Relaxed structures from a DFT study of an ordered monolayer of the thiol C12H26S (R-SH → RS* + H*, R = dodecyl, H* on a surface anion) on bare β-Ga2O3(010)

They can include metastable forms, forms that only their symmetry keeps from distorting, and reference structures, such as a clean host or a free molecule. Many lattices were held, and may come from another functional. Learned potentials proposed many of the starting structures, and made any amorphous part.

A slab (24 C, 24 Ga, 52 H, 36 O and 2 S atoms), relaxed in rev-vdW-DF2 with the first 20 atoms held:
138
Lattice="2.8843 11.8541 0 -5.7975 0 0 0 0 42" pbc="T T F"
O -4.342 0.069 1.014
O -4.298 3.641 1.036
O -1.664 3.983 1
O -1.263 7.878 1
O 1.372 8.219 1.035
O 1.416 11.791 1.014
Ga -4.383 1.8 1.404
Ga -0.049 4.481 1.366
Ga -2.877 7.38 1.366
Ga 1.456 10.06 1.404
Ga -1.458 0.983 2.488
Ga -2.792 4.064 2.471
Ga -0.135 7.796 2.471
Ga -1.469 10.877 2.488
O 0.099 5.854 2.574
O -3.025 6.006 2.574
O 0.068 2.008 2.723
O -2.979 2.07 2.684
O 0.053 9.79 2.684
O -2.995 9.852 2.723
O -1.623 4.069 4.126
O -1.31 7.784 4.068
O 1.309 7.976 4.119
O -1.436 11.849 4.144
O -1.488 0.044 4.158
O -4.235 3.878 4.176
Ga 0.005 4.925 4.229
Ga -2.932 6.941 4.187
Ga -4.489 1.905 4.275
Ga 1.556 9.98 4.289
Ga -0.109 7.858 5.556
Ga -1.479 1.008 5.74
O -3.035 2.08 5.717
Ga -2.785 4.029 5.67
O -3.016 5.927 5.71
O 0.118 9.79 5.654
Ga -1.422 10.82 5.693
O 0.115 1.95 5.821
O 0.028 5.932 5.773
O -3.024 9.914 5.781
O -1.37 7.893 7.092
Ga -2.913 6.939 7.245
O 1.375 8.018 7.154
Ga -4.448 1.859 7.32
O -4.352 3.894 7.346
O -1.677 4.162 7.331
O -1.358 11.795 7.292
O 1.416 11.837 7.314
Ga -0.049 5.003 7.412
Ga 1.774 9.951 7.474
Ga -0.084 7.829 8.435
O -2.997 2.114 8.538
Ga -2.961 4.033 8.763
O 0.164 9.589 8.807
Ga -1.646 0.936 8.896
O -3.087 6.045 8.865
O 0.107 6.094 8.944
Ga -1.294 10.757 8.87
O 0.053 1.732 8.951
O -2.907 9.972 8.986
H -4.079 6.121 9.102
H 0.369 2.278 9.712
S -2.999 0.138 10.588
S -3.561 3.66 10.914
H 0.986 9.869 10.929
H -1.659 5.949 11.189
H -4.206 5.997 11.2
H 2.765 11.507 11.255
C 0.792 10.734 11.576
C -3.622 5.27 11.784
C -2.23 5.793 12.123
C 2.095 11.318 12.115
H -2.704 7.9 12.337
H -1.382 1.542 12.373
H 0.101 10.46 12.39
H -4.66 1.328 12.603
H -0.215 7.697 12.599
H -1.689 5.011 12.69
H -4.193 5.072 12.708
H -3.211 10.522 12.708
C -2.268 7.082 12.946
C -0.91 0.732 12.963
C -5.341 1.204 13.466
C -0.887 7.496 13.457
H -0.016 3.309 13.6
H -1.588 0.548 13.819
H -3.323 3.058 13.848
H -2.947 6.947 13.812
H -1.342 9.58 13.84
H -0.434 6.641 13.999
H -4.891 0.415 14.103
H 1.167 9.229 14.118
C 0.418 2.518 14.245
C -0.92 8.71 14.384
C -3.993 2.953 14.724
H -4.446 5.064 14.931
C 0.45 9.083 14.949
H -0.263 2.423 15.113
H -1.952 4.839 15.122
H -1.62 8.515 15.218
H -0.017 11.173 15.24
H -3.552 2.145 15.343
C -3.997 4.249 15.533
H 0.848 8.231 15.536
H 2.488 10.882 15.477
C 0.422 10.338 15.821
C -2.605 4.674 16.001
H -3.056 6.769 16.305
C 1.799 10.754 16.336
H -4.658 4.132 16.413
H -1.571 0.995 16.545
H -0.548 6.468 16.527
H -2.141 3.841 16.566
H -0.26 10.179 16.678
H -4.86 0.747 16.766
C -2.616 5.927 16.877
H 2.229 9.937 16.949
C -1.116 0.19 17.156
C -1.232 6.328 17.387
C -5.535 0.642 17.638
H -1.652 8.433 17.639
H -3.291 5.763 17.739
H -0.22 2.743 17.772
H 0.858 8.114 17.942
H -1.787 0.056 18.026
H -3.495 2.532 18.016
H -0.806 5.494 17.979
C -1.242 7.598 18.239
H -2.205 11.706 18.273
C 0.233 1.962 18.411
C 0.142 7.974 18.768
C -4.18 2.415 18.873
H -1.941 7.463 19.085
H -0.438 1.859 19.284
H -4.221 3.379 19.404
H 0.544 7.181 19.42
H 0.117 8.907 19.353
H -3.728 1.676 19.555

A slab (24 C, 24 Ga, 52 H, 36 O and 2 S atoms), relaxed in rev-vdW-DF2 with the first 20 atoms held:
138
Lattice="2.8843 11.8541 0 -5.7975 0 0 0 0 42" pbc="T T F"
O -4.342 0.069 1.014
O -4.298 3.641 1.036
O -1.664 3.983 1
O -1.263 7.878 1
O 1.372 8.219 1.035
O 1.416 11.791 1.014
Ga -4.383 1.8 1.404
Ga -0.049 4.481 1.366
Ga -2.877 7.38 1.366
Ga 1.456 10.06 1.404
Ga -1.458 0.983 2.488
Ga -2.792 4.064 2.471
Ga -0.135 7.796 2.471
Ga -1.469 10.877 2.488
O 0.099 5.854 2.574
O -3.025 6.006 2.574
O 0.068 2.008 2.723
O -2.979 2.07 2.684
O 0.053 9.79 2.684
O -2.995 9.852 2.723
O -1.496 0.018 4.149
O -4.239 3.875 4.122
O -1.608 4.066 4.065
O -1.296 7.801 4.114
Ga 0.01 4.922 4.194
Ga -2.924 6.952 4.21
O 1.312 7.994 4.173
O -1.441 11.815 4.162
Ga -4.488 1.876 4.291
Ga 1.558 9.966 4.277
Ga -2.808 3.997 5.547
Ga -1.506 1.021 5.716
O -3.042 2.069 5.672
O -2.995 5.913 5.726
O 0.058 5.94 5.716
Ga -0.131 7.846 5.663
O 0.106 9.8 5.736
O 0.106 1.915 5.796
O -3.05 9.924 5.822
Ga -1.454 10.859 5.752
O -1.564 4.002 7.099
O -4.322 3.852 7.158
O -1.388 7.781 7.214
O -4.287 0.007 7.343
O -1.549 0.049 7.321
Ga -0.018 4.947 7.269
Ga -2.982 6.868 7.333
O 1.317 7.96 7.306
Ga 1.534 9.972 7.337
Ga -4.669 1.899 7.472
Ga -2.867 4.054 8.426
Ga -0.304 7.852 8.744
O 0.181 9.695 8.675
O -3.065 2.281 8.776
Ga -1.597 1.124 8.876
O -3.083 5.801 8.884
O 0.173 5.928 8.861
O -2.922 10.175 8.931
Ga -1.189 10.907 8.932
O 0.006 1.926 8.979
H 1.192 5.874 9.058
H -3.055 9.56 9.686
S 0.114 11.796 10.634
H -4.101 1.955 10.735
S -1.47 8.004 10.725
H -5.552 0.004 11.341
H 0.268 5.73 11.353
C -3.79 1.222 11.488
H 0.829 8.252 11.524
C -0.085 7.786 11.927
C -4.996 0.545 12.13
H -3.132 1.695 12.238
C 0.145 6.315 12.281
H 0.119 1.341 12.481
H -0.79 3.649 12.503
H -1.942 5.848 12.596
H -2.994 9.786 12.629
H 1.1 6.235 12.836
H -0.367 8.362 12.825
C -0.979 5.714 13.126
H -0.849 10.897 13.057
C -1.786 11.443 13.281
C -0.77 4.233 13.446
C -2.891 10.418 13.533
H 1.934 10.933 13.661
H -1.63 1.573 13.929
H 0.244 4.088 13.872
H -3.533 7.747 13.943
H -2.819 3.782 13.995
H -1.059 6.282 14.075
H -4.478 0.172 14.201
C -1.804 3.678 14.428
H -1.59 9.122 14.679
C -2.621 9.526 14.744
C -1.565 2.221 14.825
C -3.603 8.363 14.86
H 1.159 8.758 14.887
H -0.527 2.11 15.2
H -1.799 4.304 15.342
H -4.274 5.689 15.267
H 0.486 11.467 15.362
H -3.578 1.829 15.521
H -2.652 10.135 15.668
C -2.537 1.707 15.886
H -2.333 7.085 16.055
C -3.369 7.478 16.083
C 1.448 6.31 16.181
H 0.413 6.704 16.198
C -2.299 0.246 16.265
H -1.252 0.122 16.607
H 0.712 3.659 16.619
H -2.458 2.341 16.789
H -0.205 9.5 16.771
H -3.439 8.092 17.001
H -1.409 11.713 17.005
C -0.363 11.58 17.345
H -3.098 5.012 17.378
C -4.124 5.43 17.41
C 0.666 4.286 17.531
H -0.36 4.705 17.562
C -0.13 10.11 17.693
H -0.102 1.623 17.989
H 0.908 9.981 18.06
H -0.961 7.462 18.16
H -3.143 0.343 18.258
H -4.17 6.056 18.322
H -2.14 9.696 18.365
H -3.888 2.983 18.722
C -1.105 9.562 18.735
C -4.909 3.406 18.761
C -0.131 2.274 18.879
H -1.156 2.672 18.967
C -0.862 8.089 19.062
H 0.154 7.937 19.463
H 0.853 4.036 19.669
H -1.032 10.167 19.657
H 0.06 1.641 19.76
H -1.578 7.712 19.809

A slab (12 C, 24 Ga, 26 H, 36 O and 1 S atoms), relaxed in rev-vdW-DF2 with the first 20 atoms held:
99
Lattice="2.8843 11.8541 0 -5.7975 0 0 0 0 42" pbc="T T F"
O -4.342 0.069 1.014
O -4.298 3.641 1.036
O -1.664 3.983 1
O -1.263 7.878 1
O 1.372 8.219 1.035
O 1.416 11.791 1.014
Ga -4.383 1.8 1.404
Ga -0.049 4.481 1.366
Ga -2.877 7.38 1.366
Ga 1.456 10.06 1.404
Ga -1.458 0.983 2.488
Ga -2.792 4.064 2.471
Ga -0.135 7.796 2.471
Ga -1.469 10.877 2.488
O 0.099 5.854 2.574
O -3.025 6.006 2.574
O 0.068 2.008 2.723
O -2.979 2.07 2.684
O 0.053 9.79 2.684
O -2.995 9.852 2.723
O -1.478 0.014 4.145
O -4.221 3.889 4.13
O -1.611 4.08 4.075
O -1.297 7.795 4.118
Ga -4.479 1.881 4.229
Ga 0.015 4.937 4.21
Ga -2.931 6.952 4.23
O 1.297 7.978 4.172
O -1.413 11.814 4.162
Ga 1.56 9.948 4.261
Ga -2.79 4.06 5.576
Ga -1.464 1.004 5.721
O -3.039 2.046 5.653
O 0.1 1.971 5.732
Ga -0.168 7.83 5.692
O -2.968 9.864 5.727
O 0.045 5.923 5.753
O -2.958 5.977 5.793
O 0.157 9.771 5.769
Ga -1.389 10.837 5.756
Ga -4.363 1.915 7.147
O -4.303 3.848 7.128
O -1.587 3.853 7.106
O 1.182 11.817 7.246
O -4.449 0.044 7.29
Ga -0.066 4.884 7.314
O -1.301 7.875 7.319
Ga 1.751 9.942 7.28
O 1.341 8.011 7.393
Ga -2.893 6.905 7.457
Ga -2.893 4.058 8.483
Ga -0.027 7.513 8.743
O -3.195 2.215 8.756
O 0.051 5.711 8.889
O -2.892 5.8 8.91
O -3.2 9.999 8.921
Ga -1.995 0.782 8.964
Ga -2.184 11.499 9.077
O -0.283 1.145 9.454
O -0.427 11.54 9.854
H -0.161 10.604 10.15
H -2.407 8.267 10.543
S 0.006 8.635 10.664
H -1.229 5.988 10.835
H -2.586 4.099 11.198
H -3.725 6.373 11.254
C -1.639 8.047 11.302
H 0.723 4.234 11.429
H -4.055 1.949 11.562
C -1.618 6.572 11.685
H -0.718 2.08 11.908
C -3.013 6.048 12.032
C -3.045 4.523 12.121
H -1.844 8.694 12.171
H -2.577 11.673 12.169
C -4.448 3.948 12.297
C -4.46 2.43 12.473
H -0.92 6.412 12.526
H 0.755 11.82 12.582
C -0.051 1.868 12.764
H -2.391 4.177 12.945
H -3.364 6.481 12.989
H 1.808 9.586 13.012
C -0.052 0.368 13.053
H 0.878 4.42 13.182
H -3.776 2.156 13.3
C 1.455 11.682 13.43
H -0.642 9.896 13.491
H -0.48 2.397 13.638
H -5.138 0.156 13.874
H 0.444 7.617 13.887
C 1.459 10.214 13.854
H -1.837 0.441 14.258
C 0.084 9.723 14.307
C 0.076 8.25 14.711
H 2.189 10.07 14.674
H -0.935 7.903 14.979
H -0.265 10.345 15.152
H 0.732 8.075 15.58

A slab (12 C, 24 Ga, 26 H, 36 O and 1 S atoms), relaxed in rev-vdW-DF2 with the first 20 atoms held:
99
Lattice="2.8843 11.8541 0 -5.7975 0 0 0 0 42" pbc="T T F"
O -4.342 0.069 1.014
O -4.298 3.641 1.036
O -1.664 3.983 1
O -1.263 7.878 1
O 1.372 8.219 1.035
O 1.416 11.791 1.014
Ga -4.383 1.8 1.404
Ga -0.049 4.481 1.366
Ga -2.877 7.38 1.366
Ga 1.456 10.06 1.404
Ga -1.458 0.983 2.488
Ga -2.792 4.064 2.471
Ga -0.135 7.796 2.471
Ga -1.469 10.877 2.488
O 0.099 5.854 2.574
O -3.025 6.006 2.574
O 0.068 2.008 2.723
O -2.979 2.07 2.684
O 0.053 9.79 2.684
O -2.995 9.852 2.723
O -1.484 0.001 4.13
O -4.24 3.899 4.147
O -1.625 4.099 4.087
O -1.314 7.784 4.111
O -1.417 11.826 4.147
Ga 0.001 4.951 4.218
Ga -2.942 6.927 4.237
O 1.298 7.968 4.168
Ga -4.495 1.893 4.269
Ga 1.578 9.937 4.27
Ga -2.809 4.032 5.59
Ga -1.524 1.03 5.668
O -3.078 2.067 5.673
Ga -0.189 7.849 5.664
O -2.926 9.85 5.731
O 0.182 9.756 5.742
Ga -1.349 10.836 5.713
O 0.062 1.958 5.751
O -2.964 5.971 5.818
O 0.06 5.952 5.762
O -1.576 3.886 7.104
O -4.3 0.026 7.242
O -4.339 3.828 7.193
O 1.26 11.803 7.187
Ga -4.594 1.914 7.321
Ga -0.063 4.925 7.33
O -1.276 7.9 7.325
Ga 1.854 9.968 7.315
Ga -2.863 6.907 7.471
O 1.417 8.078 7.482
Ga -2.878 4.064 8.479
Ga 0.003 7.56 8.748
Ga -1.821 0.879 8.813
O -3.091 2.234 8.784
O -2.873 5.804 8.922
O 0.066 5.761 8.903
O -0.003 1.353 9.002
O -3.17 10.183 9.007
Ga -1.961 11.53 9.019
O -0.216 11.631 9.82
H 0.035 10.7 10.133
H -2.406 8.34 10.543
S 0.008 8.703 10.661
H -1.205 6.068 10.86
H -2.502 4.18 11.214
H -3.707 6.437 11.225
H 0.792 4.309 11.259
C -1.638 8.127 11.305
H -3.986 2.026 11.41
H -0.682 2.126 11.628
C -1.613 6.654 11.699
H -2.638 11.692 11.903
C -3.011 6.118 12.019
C -3.033 4.592 12.101
C -4.442 4.005 12.163
H -1.843 8.782 12.167
C -4.451 2.483 12.303
H -2.161 0.002 12.462
C -0.051 1.905 12.512
H -0.931 6.506 12.554
C -0.055 0.404 12.801
H 1.799 9.626 12.89
H -2.444 4.246 12.972
H 0.817 4.453 13.022
H -3.387 6.547 12.968
H -3.817 2.197 13.165
C 1.472 11.734 13.268
H -0.529 2.426 13.364
H -0.621 9.959 13.489
H -5.096 0.188 13.58
C 1.496 10.279 13.73
H 0.472 7.688 13.88
H -1.764 0.517 14.104
C 0.147 9.805 14.269
H 2.269 10.155 14.515
C 0.157 8.342 14.709
H -0.838 8.008 15.045
H -0.154 10.45 15.116
H 0.862 8.185 15.542

A slab (12 C, 24 Ga, 26 H, 36 O and 1 S atoms), relaxed in rev-vdW-DF2 with the first 20 atoms held:
99
Lattice="2.8843 11.8541 0 -5.7975 0 0 0 0 42" pbc="T T F"
O -4.342 0.069 1.014
O -4.298 3.641 1.036
O -1.664 3.983 1
O -1.263 7.878 1
O 1.372 8.219 1.035
O 1.416 11.791 1.014
Ga -4.383 1.8 1.404
Ga -0.049 4.481 1.366
Ga -2.877 7.38 1.366
Ga 1.456 10.06 1.404
Ga -1.458 0.983 2.488
Ga -2.792 4.064 2.471
Ga -0.135 7.796 2.471
Ga -1.469 10.877 2.488
O 0.099 5.854 2.574
O -3.025 6.006 2.574
O 0.068 2.008 2.723
O -2.979 2.07 2.684
O 0.053 9.79 2.684
O -2.995 9.852 2.723
O -4.223 3.866 4.149
O -1.59 4.044 4.068
O -1.315 7.798 4.073
O 1.314 7.989 4.145
O -1.429 11.835 4.149
O -1.498 0.04 4.154
Ga 0.022 4.929 4.216
Ga -2.932 6.937 4.219
Ga -4.495 1.884 4.268
Ga 1.563 9.978 4.298
Ga -2.764 4.011 5.564
Ga -0.131 7.865 5.578
Ga -1.492 0.994 5.741
O -3.054 2.057 5.741
O -2.973 5.907 5.74
O 0.047 5.942 5.74
O 0.123 9.806 5.698
Ga -1.419 10.852 5.728
O 0.113 1.9 5.799
O -3.045 9.994 5.82
O -1.562 3.945 7.128
O -1.369 7.889 7.108
O -4.364 3.867 7.221
O 1.419 7.982 7.187
Ga -4.496 1.899 7.325
O -1.342 11.851 7.342
O -1.521 0.046 7.364
Ga -0.054 5.006 7.367
Ga -2.889 6.868 7.368
Ga 1.721 9.951 7.49
Ga -2.896 4.135 8.45
Ga -0.041 7.737 8.445
O -3.114 2.316 8.834
O 0.154 9.548 8.77
Ga -1.751 1.028 8.913
O -0.041 1.83 8.93
O -2.927 5.867 8.908
O -0.013 5.995 8.911
Ga -1.299 10.705 8.853
O -2.941 10.004 8.99
H 0.384 2.144 9.752
S -3.02 0.075 10.602
H 1.32 9.994 10.756
H -1.588 9.298 10.974
H -3.346 7.543 11.166
H -0.367 8.052 11.309
H 0.632 5.659 11.431
C 0.818 10.628 11.5
H -2.169 6.323 11.613
C -0.997 8.832 11.783
H -1.303 3.904 11.966
C -2.832 7.099 12.04
H -3.986 4.5 12.059
H 1.582 11.197 12.056
C 1.128 5.32 12.361
C -0.092 9.861 12.457
H -3.182 2.284 12.619
H -0.097 2.767 12.612
C -1.986 8.166 12.736
C -0.754 3.619 12.887
C -3.852 6.458 12.975
H -0.704 10.574 13.042
H -2.647 8.943 13.171
H 0.558 9.348 13.191
H -2 1.148 13.271
H 1.249 7.237 13.343
C 0.097 4.795 13.359
C -2.639 2.009 13.541
H -0.579 5.624 13.641
H -1.444 7.717 13.591
H -3.332 6.081 13.878
C -1.747 3.171 13.962
H -2.381 4.033 14.245
H -4.29 0.77 14.269
H 0.616 4.506 14.294
C -3.636 1.586 14.618
H -4.283 2.429 14.911
H -1.188 2.893 14.877
H -3.118 1.235 15.526
